Compound	Symmetry	System	Functional	Remark	Result
FeRuCo8Cu6	Fmmm	-	SOGGA	-	net spin moment 1.1 μB per atom
TlC4O2F2	P-1	P_O defect (site 2 of 2), 12.5% P doping	SOGGA11-X	-	theoretical E_gap (HOMO-LUMO) 2.522 eV; total magnetic moment per cell 1 μB; largest local magnetic moment (spin contribution) 0.334 μB
In2AlN3	P63mc	Al_In⁰ defect (site 1 of 2), supercell size: 48 atoms, reference: pure elements	DFT-HSE06	doubtful: it includes the strain energy of another functional's geometry	formation energy E_f -3.1 eV
CsLiCd3O4	Cm	-	DFT-PBEsol	-	atomic volume 16 A^3/atom
ordered Hg0.5Zn0.5Se0.125S0.125Te0.75	P1	-	N12	-	heat of formation -0.3 eV/atom
InGa2B2Sb5	R3m	(11-20) surface, 6.1 Å film	optPBE-vdW	doubtful: it includes the strain energy of another functional's geometry	surface energy σ 0.4 J/m²
TaPt9Ga2	P4/mmm	Pb_Ga defect, sublattice concentration 1/8	DFT-HSE06	doubtful: it includes the strain energy of another functional's geometry	substitution energy 1.5 eV
ordered Sr0.8Ca0.2O	I4/m	-	DFT-PBEsol	without LO-TO splitting	top zone-centre optical mode 369 cm⁻¹